DFT results

[HSE06] In₇Sn₂ (space group P-31m) (remark: doubtful): density of states N(E) averaged over approximately EF ± 0.4 eV = 0.423 states/eV per atom
[HSE06] KMnCl3 (space group I4/mcm), Br substituting for Cl (2-fold site), 1 in 24: calculated width of the largest electronic gap close to EF = 5.409 eV, calculated energy gap between occupied and unoccupied states = 5.409 eV, M_tot per cell = 0.000 μ_B, highest spin moment of any atom = 4.593 μ_B